Task: estimate the rev-vdW-DF2 result for CoH(PF3)4 adsorbed on Co/Si-terminated CoSi(100) precovered with 12.8 Si per nm² (1.56 nm² cell).
Answer: longest intra-adsorbate Co-P bond length 2.08 angstrom, longest intra-adsorbate F-P bond length 1.59 angstrom and Co–H bond length in the adsorbate 1.55 angstrom